Ga4AlBSb6 in P3m1
functional: PET-MAD-S 1.6 (machine-learned potential)
lowest Γ-point phonon frequency excluding acoustic modes (imaginary reported as negative): 32.30 cm^-1